According to r2SCAN+U, monoclinic MnV2O6 [C2/c] has a mass-specific isochoric heat capacity at 298 K of 0.652 J/g·K. At the r2SCAN meta-GGA level, orthorhombic MgTi2O5 [Cmcm] shows a mass-specific isochoric heat capacity at 298 K of 0.726 J/g·K. At the r2SCAN meta-GGA level, monoclinic Ca2V2O7 [C2/m] shows a mass-specific isochoric heat capacity at 298 K of 0.694 J/g·K. At the r2SCAN+U+rVV10 level, monoclinic V(BF4)2 [C2/m] shows a mass-specific isochoric heat capacity at 298 K of 0.829 J/g·K. At the r2SCAN meta-GGA level, orthorhombic Sr2ScGaS5 [Cmc2_1] shows a mass-specific isochoric heat capacity at 298 K of 0.457 J/g·K. At the r2SCAN meta-GGA level, SrHBr [P4/nmm] shows a mass-specific isochoric heat capacity at 298 K of 0.333 J/g·K. According to r2SCAN meta-GGA, cubic PdSnS [P2_13] has a mass-specific isochoric heat capacity at 298 K of 0.271 J/g·K. At the r2SCAN+U level, rhombohedral ZnNiO2 [R-3m] shows a mass-specific isochoric heat capacity at 298 K of 0.532 J/g·K.